GGA-PBEsol predicts that the band of the Si-O stretch of OH bonded to Si (mixed with the bend of OH bonded to Si; motion of the slab's own bonds; 5 modes per cell) at the reacting site before the step O-H* + Ru(EtCp)(dmpd) → O-Ru(EtCp)* + Hdmpd (dmpd = 2,4-dimethylpentadienyl) on hydroxylated α-cristobalite SiO2(101) (single silanols, 4.9 OH/nm²) (1.6 nm² cell) (remark: such values missed their lab check in r2SCAN+rVV10) has a harmonic wavenumber (intensity-weighted mean) of 905 cm-1. PBEsol on HSE06 geometries gives S substituting for O complexed with S substituting for O in monoclinic hafnium oxide in #14 (charge +1, spin 1/2, on the O site with 3 Hf at a mean 2.08 Å and the O site with 3 Hf at a mean 2.08 Å, about C1 symmetry, nucleus: S with 3 Hf at 2.42 to 2.60 Å, 1 S at 2.54 Å and 4 O at 2.60 to 2.78 Å, part of the defect and with the most spin) (remark: this charge is never the stable one; the isotropic part lacks core polarization) an isotropic ³³S hyperfine coupling a of 21.2 MHz and an axial ³³S hyperfine coupling b (A∥ = a + 2b) of 47.9 MHz.